{"compound": "YH2Cl", "space_group": "R-3m", "method": "r²SCAN+rVV10", "ab-plane effective electron mass [m₀]": 0.84, "electron effective mass along c [m₀]": 2.0}
{"compound": "USc2Ag2Se6", "space_group": "C2/m", "method": "r²SCAN+rVV10", "electron effective mass along the b axis [m₀]": 2.9, "conduction-band effective mass at 11° from the a axis [m₀]": 3.2, "electron effective mass at 11° from the normal to the ab plane [m₀]": 13}
{"compound": "CdZnCl4", "space_group": "C2/m", "method": "r²SCAN+rVV10", "electron effective mass along c [m₀]": 0.35, "electron effective mass along the b axis [m₀]": 0.36, "electron effective mass perpendicular to the bc plane [m₀]": 0.46}
{"compound": "C19H15FeNO3", "space_group": "P-1", "method": "r²SCAN+rVV10", "electron effective mass at 7° from the c axis [m₀]": 20, "m_e* at 8° from the (100) plane normal [m₀]": 30}
{"compound": "FeCrO4F", "space_group": "C2/c", "method": "r²SCAN+U", "electron effective mass along the b axis [m₀]": 2.4, "electron effective mass along an axis tilted 5 degrees from [101] [m₀]": 2.5, "electron effective mass along an axis tilted 6 degrees from [10−1] [m₀]": 6.1}
{"compound": "Ti3BrCl7", "space_group": "P1", "method": "r²SCAN+U+rVV10", "electron effective mass at 9° from the b axis [m₀]": 28}
{"compound": "Cs3MnF5", "space_group": "I4/mcm", "method": "r²SCAN+U", "ab-plane effective electron mass [m₀]": 0.56, "electron effective mass along c [m₀]": 0.50}
{"compound": "ZrBi3Rb3S8", "space_group": "R-3m", "method": "r²SCAN+rVV10", "ab-plane effective electron mass [m₀]": 0.30, "electron effective mass along c [m₀]": 3.9}
{"compound": "NaCO2Cl", "space_group": "C2/m", "method": "r2SCAN", "electron effective mass at 7° from the normal to the ab plane [m₀]": 0.50, "conduction-band effective mass at 7° from the a axis [m₀]": 0.60, "electron effective mass along the b axis [m₀]": 0.70}
{"compound": "CoHoCsSe3", "space_group": "Cmcm", "method": "r²SCAN+rVV10", "electron effective mass along c [m₀]": 1.4, "electron effective mass along [100] [m₀]": 3.4}
{"compound": "Fe2AcTlO6", "space_group": "Imm2", "method": "r²SCAN+U", "electron effective mass along c [m₀]": 0.35, "electron effective mass along [100] [m₀]": 0.38, "electron effective mass along the b axis [m₀]": 0.44}
{"compound": "W2Ba4Na2O11", "space_group": "Amm2", "method": "r2SCAN", "electron effective mass along [100] [m₀]": 2.1, "electron effective mass along c [m₀]": 2.2, "electron effective mass along the b axis [m₀]": 2.7}
{"compound": "C13H7F6N5", "space_group": "C2/c", "method": "r²SCAN+rVV10", "electron effective mass at 24° from the normal to the ab plane [m₀]": 2.3, "electron effective mass along an axis tilted 2 degrees from [10−1] [m₀]": 2.7, "electron effective mass along the b axis [m₀]": 4.3}
{"compound": "GeH2At2", "space_group": "C2/m", "method": "r²SCAN+rVV10", "electron effective mass along [100] [m₀]": 0.17, "electron effective mass along the b axis [m₀]": 0.18, "electron effective mass along c [m₀]": 1.7}
{"compound": "Ca2UMoO6", "space_group": "R3", "method": "r²SCAN+U", "ab-plane effective electron mass [m₀]": 3.2, "electron effective mass along c [m₀]": 2.9}
{"compound": "GaCaF5", "space_group": "P2_12_12_1", "method": "r2SCAN", "electron effective mass along c [m₀]": 0.61, "electron effective mass along [100] [m₀]": 0.63, "electron effective mass along the b axis [m₀]": 0.64}